Ca2CuO3 (Immm), In substituting for Cu, 1 in 5 by PBEsol → energy of substitution 0.63 eV
VRb2F4 (I4/mmm), Ba replacing Rb (Ba_Rb), site fraction 1/8 by WC (remark: doubtful: it includes the strain energy of another functional's geometry) → energy of substitution 0.78 eV
ZnHgCd2Te4 (P-42m), In replacing Zn (In_Zn), site fraction 1/4 by SevenNet-0 (machine-learned potential) → energy of substitution 0.12 eV
Sc5Sb3S (P-31m), N replacing S (N_S), site fraction 1/6 by r²SCAN+SOC (remark: doubtful: it includes the strain energy of another functional's geometry) → energy of substitution 0.64 eV
Ti4TaC5 (I4/m), Si replacing C (Si_C) (next to 2 Ta and 4 Ti), site fraction 1/15 by HSE06 → energy of substitution 3.98 eV
Ta4Ti3SiC4 (P3m1), Nb replacing Ta (Nb_Ta) (site 1 of 4), site fraction 1/16 by HSE06 (remark: doubtful: it includes the strain energy of another functional's geometry) → energy of substitution 0.08 eV
VBaO3Cl (Pnma), F replacing O (F_O) (2-fold site), site fraction 1/24 by r²SCAN+D3(BJ)-ATM (remark: doubtful: it includes the strain energy of another functional's geometry) → energy of substitution -0.60 eV
Ag2MnSnS4 (I-42m), Al substituting for Sn, 1 in 4 by r2SCAN → energy of substitution -1.52 eV